DFT results

dangling bond of Si3≡Si• type near the Si(001)/HfSiO4 interface, 0.5 Å into the Si from interface 2, the lower (001) face of Si against HfSiO4, total charge 0, reaction: Si• + H2O → Si-OH + H; DFT-HSE06 (remark: one path at one site in one model; the released atom ends up bonded, not free; an end point may not be fully relaxed; not checked against measurements); energy of the final state relative to the neutral dangling bond alone and H2O in the gas -0.19 eV
β-gallium(III) oxide (space group C2/m, No. 12), strontium on the gallium site, q = +2, S = 3/2, 6-fold coordinated Ga site with a mean O–Ga distance of 2.00 Å, approximate Cs symmetry; DD-PBE0 on HSE06 geometries (remark: a lower, rearranged state exists; a state with opposed spins is lower; the ground state is unsure); net spin on all the Ga atoms -0.05 electrons; net spin on all the O atoms 3.04 electrons; net spin on all the Sr atoms 0.02 electrons
adsorbate-free Rh (111) facet, surface Rh atom (bonded to 9 Rh, and to N of the adsorbate; 0.1 Å above the adsorbate-free surface's top heavy atom; one of 2 alike) beside the adsorbed product of the step NH2* → NH* + H* (earlier: NH2 is adsorbed alone), coverage 1.01 × 10¹⁴ cm⁻²; r²SCAN ΔSCF on r²SCAN+rVV10 geometries (remark: the product may have lower forms); core-level Rh 3d5/2 binding energy (from the Fermi level, calibrated to one measured line) 307.18 eV; core-level Rh 3d5/2 binding-energy shift (relative to the substrate's own line) -0.04 eV; initial-state part of the Rh 3d5/2 shift (relative to the substrate's own line) -0.18 eV; final-state (screening) part of the Rh 3d5/2 shift (relative to the substrate's own line) 0.14 eV
amorphous Si2N2O with 1.7 NH2, 3.4 OH and 3.4 NH per nm², C atom (in C5HF6O2, which has no bond to the surface; bonded to 3 F and C; one of 2 alike) of reacted hexafluoroacetylacetone (enol) (split into C5HF6O2 (with no bond to the surface) and H (on N)), coverage 0.85 per nm²; PBEsol ΔSCF on r²SCAN+rVV10 geometries (remark: not checked against measurements; one small patch, and a learned potential made the glass; the surface is metastable, as it has a lower form; other products may be lower); core-level C 1s binding-energy shift (relative to C bonded to 3 F and C in gaseous Hhfac, a mean over 2 such atoms) -2.40 eV